Calculated properties

compound & system & theory & remark & Mg 2p3/2 core-level shift with respect to the substrate line [eV] & initial-state contribution to the Mg 2p3/2 core-level shift relative to the substrate peak [eV] & Mg 2p3/2 core-level shift from the substrate line (final-state part only) [eV] \\
\hline
clean MgO(100) surface & surface Mg atom (bonded to 5 O, and to F of the adsorbate; 0.1 Å above the adsorbate-free surface's top heavy atom; one of 2 alike) beside intact adsorbed ClF3, adsorbate coverage of 0.71 per nm² & r²SCAN ΔSCF on r²SCAN+rVV10 geometries & its lab check passed, but had no case like this; at best metastable, as a reacted form is lower & 0.68 & 0.43 & 0.25 \\